At the PBEsol on HSE06 geometries level, a Si dangling bond (backed by three C) (charge +1; 1.1 Å into the 4H-SiC from the interface; nearest its centre are Si at 0.0 Å, C at 1.7 Å and C at 1.8 Å) in a stack of SiO2 on 4H-SiC(11-20) (remark: atoms' shifts narrowly missed their lab check; one small model of the interface) shows an initial-state C 1s binding energy shift due to the defect, for a single atom 3.4 Å from the defect centre of 0.56 eV.